First-principles data

InGa4Al3Se8 (No. 156), Ge_{Al} (site 1 of 3), 1 of 12 replaced / r²SCAN+D3(BJ) (remark: doubtful: the moment doesn't fit the electron count, so bands are partly filled on this k-mesh) / M_tot per cell: 0.556 μB / max. atomic spin moment ms: 0.119 μB